First-principles data

AuS in C2/m, No. 12 was studied in r²SCAN+rVV10, where its electron affinity EEA of the free-standing monolayer equals 4.78 eV, its out-of-plane distance between a layer's outermost nuclei equals 2.43 Å, its interlayer d-spacing of the bulk equals 3.97 Å and its closest atomic contact between neighboring layers equals 3.46 Å.

P-site S in MgP2 in P43212, No. 96 (8b lattice site, (x, y, z) = (0.02, 0.02, 0.63), growth limit where this defect forms most easily) was studied in r²SCAN with HSE06 band edges, where its formation energy (EF = Eg/2) equals 2.03 eV.

A (11-26)-oriented surface of MgTi2(PO4)3 in R-3c, No. 167 (top layer O, then O and 4 O, from the bulk band edges) was studied in HSE06 hybrid DFT, where its CBM depth below vacuum equals 4.74 eV.

Within r²SCAN with HSE06 band edges, Si-site Al in MgBeSi2P4 in I-4, No. 82 (crystallographic site 2d, (x, y, z) = (0, 0.5, 0.75)) is found to have an E(0/1−) - E_VBM of 0.21 eV and an E_CBM - E(0/1−) of 1.77 eV.

S-site F in CuScS2 in P3m1, No. 156 (at (0, 0, 0.62), Wyckoff 1a) was studied in r²SCAN with HSE06 band edges, where its E(1+/0) - E_VBM equals 1.86 eV and its E_CBM - E(1+/0) equals 0.03 eV.

Within r²SCAN with HSE06 band edges, Zn vacancy in orthorhombic ZnSiN2 in Pna21 (remark: further charges may be stable) is found to have an emission linewidth at 300 K for electron capture by the -1 charge state of 0.58 eV.

A S antisite on the O site in HfOS in P213, No. 198 was studied in HSE06 hybrid DFT (remark: further charges may be stable), where its E(4+/2+) - E_VBM equals 0.46 eV, its E_CBM - E(4+/2+) equals 3.56 eV, its E(2+/0) - E_VBM equals 0.81 eV and its E_CBM - E(2+/0) equals 3.20 eV.

Ga on Sr's site in SrGa2Ge2O8 in P21/c (in the growth that favours it most) was studied in r²SCAN with HSE06 band edges, where its energy of formation for net charge +1 with the electron chemical potential at the VBM equals 0.43 eV, its energy of formation for net charge 0 with the electron chemical potential at the VBM equals 3.34 eV and its energy of formation for net charge -1 with the electron chemical potential at the VBM equals 6.76 eV.

Within r²SCAN with HSE06 band edges, Sn-site Al in TiSn7O16 in Immm, No. 71 (on the 4i (0, 0, 0.25) site) is found to have a number of unpaired electrons in the +1 charge state of 0.00, a number of unpaired electrons in the 0 charge state of 1 and a number of unpaired electrons in the -1 charge state of 0.00.

Within r²SCAN with HSE06 band edges, a Ga antisite on the Zn site in ZnGa4As4S in R3m, No. 160 (optimal growth conditions for forming the defect) (remark: further charges may be stable) is found to have a formation energy (EF = Eg/2) of 0.46 eV.

Within HSE06 hybrid DFT, substitutional Sn neighboring substitutional Mg in C in Fd-3m, No. 227 is found to have an E_bind (energy released on pairing) for (Mg(C)-Sn(C))^2+ from Mg(C)^1+ + Sn(C)^0 + h⁺ of 4.88 eV, an E_bind (energy released on pairing) for (Mg(C)-Sn(C))^1+ from Mg(C)^1+ + Sn(C)^0 of 4.82 eV, an E_bind (energy released on pairing) for (Mg(C)-Sn(C))^0 from Mg(C)^0 + Sn(C)^0 of 5.36 eV, an E_bind (energy released on pairing) for (Mg(C)-Sn(C))^1- from Mg(C)^1- + Sn(C)^0 of 2.69 eV and an E_bind (energy released on pairing) for (Mg(C)-Sn(C))^2- from Mg(C)^2- + Sn(C)^0 of 0.43 eV.

N on O's site in AgIr(SO4)2 in C2/m (site 8j at 0.02 0.26 0.29, in the growth that favours it most) was studied in r²SCAN with HSE06 band edges, where its formation energy (EF = Eg/2) equals 2.63 eV.